Calculated properties

CH2CHCH2 adsorbed on Ir(211) precovered with 3.7 O per nm² (1.09 nm² cell) was studied in optB88-vdW//rev-vdW-DF2 (remark: the same calculation in rev-vdW-DF2 missed its lab check on clean surfaces), where its E_f (vs. CH₄(g), H₂(g)) equals 1.65 eV and its weakening of adsorption relative to the clean surface (positive if weaker) equals 0.81 eV.
Cl on O's site in amorphous In-Ga-Zn oxide (In:Ga:Zn = 1:2:1) (at an O site originally bonded to Zn at 1.99 Å, In at 2.16 Å, Ga at 2.18 Å, In at 2.23 Å, Fermi level at the conduction band minimum, against ½Cl2 and ½O2) was studied in r²SCAN (remark: a learned potential made the glass; not checked against measurements; one site in one model), where its defect formation energy E^f[X^q] for q = +1 equals 1.73 eV.
N_O in amorphous Ga-Zn oxide (Ga:Zn = 5:1) (at an O site originally bonded to Ga at 1.81 Å, Ga at 1.87 Å, Ga at 1.96 Å, Fermi level at the conduction band minimum, against ½N2 and ½O2) was studied in HISS (remark: a learned potential made the glass; not checked against measurements, and a related check on crystals missed; a single hole may be bound too weakly; one site in one model), where its defect formation energy E^f[X^q] for q = 0 equals 4.83 eV.
a CHCHNH surface species on NiSi(010) with Ni and Si in the outermost layer (axis lengths b < a < c) was studied in RPBE//rev-vdW-DF2 (remark: the same calculation in rev-vdW-DF2 missed its lab check), where its E_form (ref. CH₄(g), NH₃(g), H₂(g)) equals 2.41 eV.
oxygen interstitial (O_i) in amorphous In-Ga oxide with In:Ga = 1:2 (at a site where it rests at charge 0 as a peroxide ion, with O bonded to Ga at 1.95 Å, In at 2.25 Å, and O bonded to Ga at 1.97 Å, In at 2.30 Å, Fermi level at the conduction band minimum, against ½O2) was studied in HSE06 (relaxed in HSE06) (remark: a learned potential made the glass; not checked against measurements, and a related check on crystals missed; one site in one model; includes a lasting rearrangement of the glass), where its defect formation energy E^f[X^q] for q = -2 equals -1.51 eV.
Within r²SCAN, F_O in amorphous Ga-Zn oxide (Ga:Zn = 1:1) (at an O site originally bonded to Ga at 1.92 Å, Ga at 1.96 Å, Zn at 2.00 Å, Zn at 2.21 Å, Fermi level at the conduction band minimum, against ½F2 and ½O2) (remark: a learned potential made the glass; not checked against measurements; one site in one model) is found to have a defect formation energy E^f[X^q] for q = +1 of -0.49 eV.
SiI₂CH₂CHCH₂ adsorbed on Si-terminated IrSi(011) (axes b < a < c) was studied in r2SCAN+rVV10//rev-vdW-DF2 (remark: the same calculation in rev-vdW-DF2 missed its lab check; some starts fell apart, so it may be short-lived), where its ΔEf [CH₄(g)/SiH₄(g)/HI(g)/H₂(g) reference] equals -1.27 eV.
adsorbed CH₃CNCH₃ on Sc–Si-terminated ScSi(010) (lattice constants ordered c < a < b) was studied in RPBE//rev-vdW-DF2 (remark: the same calculation in rev-vdW-DF2 missed its lab check; the program warned about an electronic state), where its E_form (ref. CH₄(g), NH₃(g), H₂(g)) equals 3.42 eV.